Task: estimate the DFT-r2SCAN result for PbCd4S3Se2 (No. 44).
Answer: mean electron effective mass 0.22 m_e

Task: estimate the DFT-r2SCAN result for Ba6Cr3O14 (No. 143) (on the lattice of Ba6Mo3O14).
Answer: density of states within about 0.4 eV of the Fermi level 0.384 states/eV per atom, spin polarisation near the Fermi level 89.33 % and largest spin moment on one atom 1.531 μB

Q: What does TM give for Mg3RuPd2Pb3 (P-62m) (remark: doubtful: it includes the strain energy of another functional's geometry)?
A: The formation energy is -0.17 eV/atom.

Task: estimate the revM06 result for C8H26Al2N4 (P-1) (at 3 GPa).
Answer: theoretical band gap 6.94 eV